monoclinic Co₂MnS₆ (space group P2₁/c, No. 14) by PBE => net moment 0.1 μB/atom
pyrochlore Mn₂Sc₂O₇ by r²SCAN (remark: the magnetic order is undecided) => net moment 0.5 μB/atom
hexagonal Sm₃Y₂CuBi₃ (space group P6₃/mcm, No. 193) by r²SCAN (remark: 4f moments left out; the magnetic order is undecided) => net moment 0.2 μB/atom
tetragonal Hf₅Ni₈Ir₂Pt₅ (space group P4/mmm, No. 123) by r²SCAN => net moment 0.0 μB/atom
orthorhombic WICl₂ (space group Fdd2, No. 43) by r2SCAN+U (remark: the magnetic order is undecided) => net moment 0.0 μB/atom
Tb2Ir2CuAl (space group C2/m) by r²SCAN (remark: 4f moments left out) => net moment 0.0 μB/atom
Ca2LaFe3O8 (space group Pmc21) by r2SCAN+U => net moment 0.0 μB/atom
monoclinic K₂VF₆ (space group C2/m, No. 12) by r2SCAN+U (remark: the magnetic order is undecided) => net moment 0.1 μB/atom
rhombohedral Li₃MnH₆ (space group R3, No. 146) by r²SCAN => net moment 0.2 μB/atom
monoclinic SrCrP₂O₇ (space group P2₁/c, No. 14) by r2SCAN+U (remark: the magnetic order is undecided) => net moment 0.0 μB/atom
rhombohedral AgLaO₂ (space group R-3m, No. 166) by r²SCAN => net moment 0.0 μB/atom
high-pressure clinoenstatite (magnesium metasilicate) by HSE06 => net moment 0.0 μB/atom
CaPbF6 (space group R-3) by r²SCAN => net moment 0.0 μB/atom
Cs2AgNbSe4 (space group Fddd) by PBE => net moment 0.0 μB/atom
trigonal Tm₃Ag₇In₂ (space group P-3m1, No. 164) by PBE (remark: 4f moments left out) => net moment 0.0 μB/atom
C3H3PN2 (space group Cm) by r2SCAN+D4 => net moment 0.0 μB/atom
tetragonal Cs₃MnBr₅ (space group I4/mcm, No. 140) by r2SCAN+rVV10 (remark: the magnetic order is undecided) => net moment 0.0 μB/atom
rhombohedral SrTiF₆ (strontium hexafluorotitanate) (space group R-3, No. 148) by r²SCAN => net moment 0.0 μB/atom
trigonal WSeS (tungsten sulfoselenide) (space group P-3m1, No. 164) by r2SCAN+rVV10 => net moment 0.0 μB/atom
monoclinic LiAg₃Te₂ (space group P2₁, No. 4) by r2SCAN+rVV10 => net moment 0.0 μB/atom
ThMnNi4 (space group Cmmm) by r²SCAN => net moment 0.8 μB/atom
tetragonal LiCuB₂Se₄ (space group I-4, No. 82) by r²SCAN => net moment 0.0 μB/atom
orthorhombic Ba₂HOCl (space group Cmme, No. 67) by r2SCAN+rVV10 => net moment 0.0 μB/atom
tetragonal Cr₂MnB₂ (space group P4/mbm, No. 127) by PBE => net moment 0.0 μB/atom